Calculated properties

## LaZn3As3 in Pnma, neutral Zn vacancy, site 4c at 0.43 0.25 0.96, Zn-rich
r²SCAN results
unrelaxed formation energy: 1.55 eV
change of net moment: 0.0 μB

## InNbO4 in C2/m, H in an interstitial position, Δμ at the growth limit of lowest defect ΔHf
r2SCAN with HSE06 band edges results
remark: further charges may be stable
formation energy with Fermi level at valence band top (charge +1): -2.42 eV
formation energy with Fermi level at valence band top (charge 0): 1.66 eV
formation energy with Fermi level at valence band top (charge -1): 5.92 eV

## Y3CuO6 in P-1, substitutional Hf impurity at the Y site, crystallographic site 1a located at 0, 0, 0
r2SCAN with HSE06 band edges results
remark: further charges may be stable
unpaired electrons (charge +1): 0.00
unpaired electrons (charge 0): 1

## Zn3P2S8 in P-4n2, substitutional Fe impurity at the Zn site, Wyckoff position 4h (0, 0.5, 0.02)
r2SCAN with HSE06 band edges results
remark: further charges may be stable
zero phonon line (hole capture at charge -1): 2.47 eV
relaxation energy (hole capture at charge -1): 0.24 eV
mean phonon energy (hole capture at charge -1): 45 meV
lower bound on the Huang Rhys factor (hole capture at charge -1): 5.2
classical barrier to nonradiative capture (hole capture at charge -1): 5.25 eV
emission peak if radiative (hole capture at charge -1): 2.23 eV